We ran SevenNet-0 (machine-learned potential) on a MgIn6Sn2(0001) slab (space group P-3m1, No. 164) (film 9.9 angstroms in thickness) and found that its surface energy per unit area is 0.31 J m⁻².